- adsorbate-free rutile-type SnO2(110), reaction Sn* + ZrCl4(g) → [1 Zr in Sn's place]* + SnCl4(g) at a top Sn atom (originally bonded to 5 O), periodic surface cell, 1.29 nm² in area: ωB97M-V//r2SCAN+rVV10 (remark: not checked against measurements; sensitive to the slab's thickness) reaction energy ΔE of the surface conversion -1.17 eV
- bare amorphous HfO2, reaction Hf* + SiF4(g) → [1 Si in Hf's place]* + HfF4(g) at a top Hf atom (originally bonded to 5 O), 1.19 nm² cell: HSE06-D3(BJ)//r2SCAN+rVV10 (remark: not checked against measurements; one patch of a glass that a learned potential made) reaction energy ΔE of the surface conversion 1.17 eV